First-principles data

MnV2Se4 [C2/m, no. 12] by DFT (r2SCAN) -> net magnetization 0.00 μ_B/atom
Mg2InSn2 [Cmmm] by DFT (r2SCAN) -> interband ε2 at 0.5 eV 42, interband ε2 at 0.75 eV 20, interband ε2 at 1 eV 21, interband ε2 at 1.25 eV 38, interband ε2 at 1.5 eV 22, interband ε2 at 2 eV 13
SrPdGa [P6_3/mmc, no. 194] by DFT (r2SCAN) -> formation energy per atom -0.69 eV atom⁻¹
CrHfNbO6 [P4_2nm, no. 102] by r2SCAN+U -> average Bader charge of Cr 1.93 e, average Bader charge of Hf 2.74 e, average Bader charge of Nb 2.91 e, average Bader charge of O -1.26 e
C7H7LiO4 [P2_1/c, no. 14] by r2SCAN+rVV10 -> average Bader volume of Li 3.1 Å^3, average Bader volume of H 4.6 Å^3, average Bader volume of C 10.1 Å^3, average Bader volume of O 17.9 Å^3
CaNiSiN [P4/nmm, no. 129] by DFT (r2SCAN) -> unscreened Drude ħω_p 3.48 eV, minimum unscreened plasma energy over polarizations 2.54 eV, energy of the lowest-lying plasmon 11.94 eV, onset of interband transitions 0.46 eV, solar absorptance at zero transmittance 62 %, VLT (10 nm film) 50 %
TiNiRhPd [Pmmm] by DFT (r2SCAN) -> free-carrier plasma frequency 4.00 eV, Fermi velocity vF (rms) 4.22 ×10⁵ m/s, figure of merit ρ0λ 14.3 ×10⁻¹⁶ Ω m², ħω_p,min 3.57 eV, ħω_p (max) 4.34 eV, ρλ along the most favorable axis 12.2 ×10⁻¹⁶ Ω m²
NbCrMnAl [F-43m, no. 216] by DFT (r2SCAN) -> position of the reflectivity dip 520 nm, R at the reflectance dip 52 %
ScPdCuAl [F-43m, no. 216] by DFT (r2SCAN) -> interband ε2 at 3 eV 7.1, interband ε2 at 5 eV 8.1
CaSc2Cu3 [P4/mmm, no. 123] by DFT (r2SCAN) -> free-carrier plasma frequency 4.64 eV, Fermi velocity vF (rms) 4.80 ×10⁵ m/s, figure of merit ρ0λ 11.8 ×10⁻¹⁶ Ω m², ħω_p,min 2.81 eV, ħω_p (max) 5.32 eV, ρλ along the most favorable axis 9.44 ×10⁻¹⁶ Ω m²
tetragonal strontium dicarbide [I4/mmm, no. 139] by DFT (r2SCAN) -> hull distance 11 meV atom⁻¹, cohesive energy per atom 5.81 eV atom⁻¹, mass density 3.24 g/cc [lab value: density = 3.19 g/cm³ (pycnometry)]
C20H20Cl2N4PtS4 [P-1, no. 2] by r2SCAN+rVV10 -> average volume per atom 11.7 Å3/atom
EuNiIO6 [P312, no. 149] by DFT (r2SCAN) -> free-carrier plasma frequency 0.36 eV, Fermi velocity vF (rms) 0.55 ×10⁵ m/s, figure of merit ρ0λ 229 ×10⁻¹⁶ Ω m², ħω_p,min 0.33 eV, ħω_p (max) 0.37 eV, ρλ along the most favorable axis 223 ×10⁻¹⁶ Ω m²
LiSrBi [Pnma, no. 62] by r2SCAN+rVV10 -> single-crystal elastic constant C11 66.8 GPa, single-crystal elastic constant C12 15.9 GPa, single-crystal elastic constant C13 16.6 GPa, single-crystal elastic constant C22 74.8 GPa, single-crystal elastic constant C23 23.3 GPa, single-crystal elastic constant C33 50.9 GPa
TiSbSe4 [C2/m, no. 12] by r2SCAN+rVV10 -> interband ε2 at 3 eV 6.4, interband ε2 at 5 eV 13
BaGaAs [P3m1, no. 156] by r2SCAN+rVV10 shifted to the HSE06 gap -> theoretical energy difference ΔE (absorption onset minus band gap) 0.49 eV, direct-transition absorption onset at α = 10 × 10⁴ cm⁻¹ 1.01 eV, direct absorption coefficient at 589 nm 32 per μm, maximum theoretical PV efficiency for a 0.5-micrometer-thick absorber (direct absorption only) 9.5 %